Computed values

delafossite AgScO2(01-12) (#166) by r²SCAN => semilocal electron affinity 3.02 eV, semilocal ionisation energy 5.57 eV